Computed values

At the PBEsol level, Ga2AlP3 (gallium aluminum phosphide) (I-4m2) shows a length of lattice vector a of 3.854 Å, a cell length c of 16.33 Å, a density of 3.550 g/cc, an average distance from each atom to its closest neighbor of 2.358 Å, a min. Ga–1NN distance of 2.356 Å and a longest center-to-vertex distance in the Ga coordination polyhedron of 2.359 Å.